Calculated properties

DFT (PBEsol) run on Pb2BiTaO6 (space group Amm2) (remark: without LO-TO splitting) finished: top optical phonon = 790 cm-1